Simulation summary

Calculations on SrTiO2Se [Pmm2] (at 5 GPa) with LDA yield a maximum first-shell O–neighbour separation r_max of 1.915 Å and a ΔV/V_0 of -6.553 %.

Calculations on ordered Ge0.75Si0.25O2 [Cmmm] with PBE yield a maximum first-shell O–neighbour separation r_max of 1.951 Å.

Calculations on ferroelectric orthorhombic hafnium oxide (under biaxial strain of +3% in the (001) plane) with PBEsol yield a maximum first-shell O–neighbour separation r_max of 2.336 Å and a strain perpendicular to the (001) plane of -1.669 %.

Calculations on VMn3O8 [Pmmm] (under biaxial strain of +0.5% in the (010) plane) with PBE yield a maximum first-shell O–neighbour separation r_max of 1.944 Å and a strain perpendicular to the (010) plane of -0.164 %.

Calculations on KTiOSe [Pmm2] (-1.5% biaxial strain in the (100) plane) with PBEsol yield a maximum first-shell O–neighbour separation r_max of 1.914 Å and a strain perpendicular to the (100) plane of 0.890 %.

Calculations on MgCdZn2O4 [Pmm2] (under biaxial strain of -2% in the (100) plane) with LDA yield a maximum first-shell O–neighbour separation r_max of 2.154 Å and a strain perpendicular to the (100) plane of 2.217 %.

Calculations on Sc2TaNbO8 [P2] (under uniaxial strain of -1.5% in the [001] direction) with r2SCAN yield a maximum first-shell O–neighbour separation r_max of 2.208 Å and a mean ε_trans of 0.462 %.

Calculations on W2MoO9 [Cmmm] (+1.5% biaxial strain in the (001) plane) with PBEsol yield a maximum first-shell O–neighbour separation r_max of 1.929 Å and a strain perpendicular to the (001) plane of -0.171 %.

With PBEsol, we obtain for CoNi3O4 [P2/m] (under uniaxial strain of +0.75% in the [100] direction) a maximum first-shell O–neighbour separation r_max of 2.092 Å and a mean ε_trans of -0.290 %.

With PBEsol, we obtain for aluminum niobate [P2_1/c] (at 6 GPa) a maximum first-shell O–neighbour separation r_max of 2.017 Å and a ΔV/V_0 of -2.254 %.

With PBEsol, we obtain for ordered Mg0.5Zn0.5O [Pmc2_1] (under uniaxial strain of +1% in the [100] direction) a maximum first-shell O–neighbour separation r_max of 1.985 Å and a mean ε_trans of -0.374 %.

Calculations on AlSi2O6 [C222] with PBEsol yield a maximum first-shell O–neighbour separation r_max of 1.737 Å.